Computed values

Within DFT-PBEsol, O6 Sr2 Ti1 Zr1 (C2/m) (remark: doubtful) is found to have a reciprocal of the direction-averaged inverse hole effective mass of 2.086 m_0. Cd1 Mg1 Se3 Zn1 (P3m1) was studied in SCAN, where its reciprocal of the direction-averaged inverse hole effective mass equals 0.367 m_0. Ba1 Na2 O2 (P-3m1) was studied in DFT (LDA) (remark: doubtful), where its reciprocal of the direction-averaged inverse hole effective mass equals 2.056 m_0. Within SG4, Cu1 Ga3 P2 Te2 (P-4m2) (remark: doubtful: the gap is so narrow that the bands may be inverted) is found to have a reciprocal of the direction-averaged inverse hole effective mass of 0.150 m_0.